{"formula": "B2 nickel monoaluminide", "case": "In atom occupying a Ni lattice site (InNi), substituted fraction x = 1/16", "xc": "PBEsol", "electronic DOS in a window of about ±0.4 eV centered on the Fermi energy [states/eV per atom]": 0.386}
{"formula": "ZrNbCo4", "sg": "#216", "case": "neutral vacancy on the Nb sublattice (VNb), 24-atom supercell", "xc": "TM", "electronic DOS in a window of about ±0.4 eV centered on the Fermi energy [states/eV per atom]": 1.231, "spin polarization near the Fermi level [%]": -26.70, "total magnetic moment per cell [μB]": 13.21, "maximum spin magnetic moment on a single atom [μB]": 1.305}